{"compound": "Si(111) surface with each topmost Si atom capped by a single OH", "system": "etch step (*Si)3Si(OH) + H2O(g) + H2O(g) → (*Si)2Si(OH)2 + *SiH + H2O(g) (H2O breaking the Si-Si back bond, with a second H2O as the proton's relay), 1.15 nm² cell", "method": "HSE06-D3(BJ)//r²SCAN+rVV10 with a ωB97M-V cluster correction", "remark": "not checked against measurements", "pre-reaction coadsorption energy of the two molecules (negative values indicate binding) [eV]": -1.61, "reaction energy from separated reactants to separated products [eV]": -0.32, "relative energy of the adsorbed product state (separated reactants = 0) [eV]": -1.06}
{"compound": "β-Si3N4(0001) with 6.0 NH2 and 6.0 NH per nm²", "system": "etch step (*N)2(*NH)Ti(NH2) + HF(g) + H2O(g) → (*N)2(*NH)TiF + H2O(g) + NH3(g) (HF replacing NH2, with H2O as the proton's relay; Ti in place of the reacting Si atom), 1.50 nm² cell", "method": "r²SCAN+rVV10", "remark": "not checked against measurements; a proton is already shared or passed in the adsorbed state", "pre-reaction coadsorption energy of the two molecules (negative values indicate binding) [eV]": -1.84}